crystal; system; theory; remark; O 1s XPS binding energy shift (initial-state approximation) referenced to the mean of all O sites in the defect-free film [eV]; initial-state O 1s core-level binding energy shift relative to the same atom in the defect-free structure [eV]
a-InGaZnO4 at a low density of 5.24 g/cm³; "O atom (bonded to 1 Ga and 2 Zn; 3.43 Å from the defect) at an O vacancy (charge 0; the missing O was bonded to 1 In and 3 Zn; nearest metals Zn at 1.8 Å, In at 1.9 Å, Zn at 2.3 Å and Zn at 2.7 Å)"; r²SCAN; "not checked against measurements; a learned potential made the glass; with the core hole its sign may differ"; -0.05; -0.10